First-principles data

- orthorhombic Pd9Be7Al2 (space group Cmmm): r²SCAN cell volume per atom 12 A^3/atom
- Th3NiPt2 (space group Cmcm): r²SCAN ΔH_f -1.0 eV atom⁻¹
- orthorhombic Rh3Ta4O12 (space group Immm): r²SCAN cell volume per atom 12 A^3/atom
- rhombohedral W7Mo(01-12) slab (space group R-3m): r²SCAN WF 4.8 eV
- V14Ge7C8 (space group P-6m2), (0001) surface: the study of adsorption in HSE06+D4 (starting from r2SCAN's structures) CO adsorption energy (HSE06+D4) -0.49 eV
- orthorhombic HgBe2Te3 (space group Pmn2_1): r2SCAN+rVV10 ΔH_f -0.3 eV atom⁻¹
- tetragonal Mg2InNbN4 (space group I-42m): r2SCAN+rVV10 magnetization M 0.0 μB per atom
- orthorhombic ZrTi3O8 (space group C222): the study of doping limits (r2SCAN, against HSE06's band edges) p-type doping limit relative to the valence band maximum 1.89 eV, n-type doping limit below the conduction band minimum -0.56 eV
- LiNiCuZnSb2 (space group I212121): r2SCAN+rVV10 rigidity modulus 27 GPa, Young's modulus E 72 GPa
- trigonal MgSc2HfTe6 (space group P-31m): r2SCAN+rVV10 mass density 5.97 g/cm³, E_coh 4.39 eV atom⁻¹
- CuAu-ordered GaAlAs2(112) slab (space group P-4m2): r²SCAN r2SCAN-calculated energy of nondissociative adsorption of NH3 -1.58 eV
- B2 CoSi: r²SCAN mass density 6.85 g/cm³, energy above the convex hull of competing phases 154 meV per atom, E_coh 5.02 eV atom⁻¹, DOS(E_F) 0.29 per eV per atom [measured: CoSi (P213): density 6.56 g/cm³ (300 K)]
- tetragonal KGaTe2 (space group I-42d): r2SCAN+rVV10 mass density 4.30 g/cm³, energy above the convex hull of competing phases 51 meV per atom, E_coh 3.03 eV atom⁻¹
- U4Zr5C9 (space group P-31m), (2-1-13) surface: r²SCAN surface energy per unit area 1.8 J/m²
- RhPdAuIn2 (space group Cmmm), (100) surface: r²SCAN surface energy per unit area 1.1 J/m²
- monoclinic Li3HgZn2In3S9 (space group Cm): r²SCAN magnetization M 0.0 μB per atom